Simulation summary

We ran RPBE ΔSCF on r²SCAN+rVV10 geometries on a surface Mo atom (bonded to 10 Mo, and to C and Al of the adsorbate; 0.1 Å above the adsorbate-free surface's top heavy atom) beside the adsorbed product of the step AlMe* → Al* + Me* (earlier: AlMe3 monomer dissociates at its bond to Me, then the fragment gives Me to the face) on clean Mo(110) surface (θ = 0.89 nm⁻²) (remark: its lab check passed, but had no case like this; the product may have lower forms) and found that its Fermi-referenced Mo 3d5/2 XPS binding energy calibrated to a single measured peak is 227.82 eV and its Mo 3d5/2 binding energy shift relative to the substrate peak is -0.07 eV.
We ran r2SCAN on an O atom (bonded to 3 Ga; 3.13 Å from the defect) at an O vacancy holding one H (charge +1; as H on metal; the missing O was bonded to 3 Ga; nearest metals Ga at 1.7 Å, Ga at 1.8 Å, Ga at 2.2 Å, Ga at 3.5 Å and Ga at 3.5 Å) in gallium zinc oxide (amorphous, 5 Ga per 1 Zn) (remark: not checked against measurements; a learned potential made the glass; without the cell's charged background, about 0.2 eV higher per unit of positive charge; with the core hole its sign may differ) and found that its initial-state contribution to the O 1s binding energy shift from the average over O atoms in the defect-free film is 0.66 eV and its initial-state O 1s core-level shift (CLS) from the same atom's binding energy in the pristine structure is 0.17 eV.